Computed values

r²SCAN+U run on rhombohedral TlFe(BO3)2 [R-3, No. 148] finished: crystal density = 6.14 g/cm³, energy relative to competing phases = -5 meV atom⁻¹
r²SCAN+rVV10 run on monoclinic HfTe4 [P21/m, No. 11] finished: crystal density = 6.90 g/cm³, cohesive energy = 3.91 eV atom⁻¹